Computed values

At the rev-vdW-DF2 level, the (101) surface of RuPt5 in P4/mmm (8.0 Å film) shows a density of states within about 0.2 eV of the Fermi energy of 1.542 states/eV per atom.
At the r2SCAN level, Ru3CoRh2Al6 in Cmmm shows a density of states within about 0.4 eV of the Fermi energy of 0.441 states/eV per atom.
At the vdW-DF-cx level, Cd<sub>3</sub>Se<sub>4</sub>Zn in Amm2 shows a ΔH<sub>f</sub> of -0.50 eV per atom.
At the LAK level, Hf2GaC in R3m shows a density of states within about 0.4 eV of the Fermi energy of 0.271 states/eV per atom.